Formula & Method & Remark & Ni-P bond length to the leaving ligand in the reactant [Å] & Wiberg-Mayer bond order to the leaving group (total) & k$_{rel}$ (relaxed force constant) of the bond undergoing dissociation [N/m] & Atoms-in-molecules (AIM) charge on the leaving ligand in the reactant [e] & Bond snapping energy (electronic, unrelaxed fragments) [kJ/mol] \\
\hline
gas-phase reaction Ni(PMe3)2 → Ni(PMe3) + PMe3 & PBE0-D3(BJ) & - & 2.100 & 0.58 & 167 & 0.09 & 186 \\
gas-phase reaction NiCl2(PH3) → NiCl2 + PH3 & PBE0-D3(BJ) & a ground state's spin is unsure & 2.315 & 0.44 & 87 & 0.24 & 110 \\